DFT results

crystal & symmetry & case & functional & remark & result \\
\hline
bixbyite In2O3 & Ia-3 & Ga on In's site, charge +1, spin 1/2, on the In site with 6 O at a mean 2.18 Å, about C1 symmetry & HSE06 & - & integrated spin density summed over all Ga sites -0.01 electrons; integrated spin density summed over all In sites -0.03 electrons; integrated spin density summed over all O sites 1.04 electrons \\
β-Ga2O3 & C2/m & Si on Ga's site next to a vacancy of Ga, charge -1, spin 1/2, on the Ga site with 4 O at a mean 1.84 Å and the Ga site with 4 O at a mean 1.84 Å, about Cs symmetry & r2SCAN on HSE06 geometries & this charge is never the stable one & integrated spin density summed over all Ga sites -0.02 electrons; integrated spin density summed over all O sites 1.02 electrons; integrated spin density summed over all Si sites 0.00 electrons \\
InGaZnO4 & P2/m & N on O's site next to Si on Ga's site, Ga and Zn ordered in rows, charge +1, spin 1/2, on the O site with 2 Ga and 2 Zn at a mean 2.03 Å, about C1 symmetry & DD-PBE0 on HSE06 geometries & - & integrated spin density summed over all Ga sites -0.01 electrons; integrated spin density summed over all In sites 0.00 electrons; integrated spin density summed over all N sites 0.83 electrons; integrated spin density summed over all O sites 0.17 electrons; integrated spin density summed over all Si sites 0.00 electrons; integrated spin density summed over all Zn sites 0.01 electrons \\
hexagonal GaN & - & Ge substitutional on N (GeN), q = +1, S = 1, approx. C3v & PBEsol on HSE06 geometries & - & integrated spin density summed over all Ga sites 0.45 electrons; integrated spin density summed over all Ge sites 0.72 electrons; integrated spin density summed over all N sites 0.84 electrons \\
diamond cubic Si & - & Ga at a substitutional site next to Zn at a substitutional site (GaSi–ZnSi), 0 charge state, S = 1/2, symmetry close to Cs & r2SCAN on HSE06 geometries & probably depends on the cell's size & integrated spin density summed over all Ga sites 0.01 electrons; integrated spin density summed over all Si sites 0.91 electrons; integrated spin density summed over all Zn sites 0.08 electrons \\
β-Si$_3$N$_4$ & P6$_3$/m, #176 & Ga substitutional on Si (GaSi), 0 charge state, S = 1/2, symmetry close to Cs & r2SCAN on HSE06 geometries & - & integrated spin density summed over all Ga sites -0.01 electrons; integrated spin density summed over all N sites 1.01 electrons; integrated spin density summed over all Si sites -0.01 electrons \\
low quartz (SiO$_2$) & - & Ga substitutional on Si next to a N substitutional on O (GaSi–NO), defect charge +1, electron spin 1/2, point symmetry ~C1 & DD-PBE0 on HSE06 geometries & - & integrated spin density summed over all Ga sites -0.01 electrons; integrated spin density summed over all N sites 0.70 electrons; integrated spin density summed over all O sites 0.29 electrons; integrated spin density summed over all Si sites 0.01 electrons \\
cubic GaP & - & Ga vacancy defect (VGa), q = 0, S = 3/2, approximately T$_d$ symmetry & DD-PBE0 on HSE06 geometries & - & integrated spin density summed over all Ga sites 0.29 electrons; integrated spin density summed over all P sites 2.71 electrons \\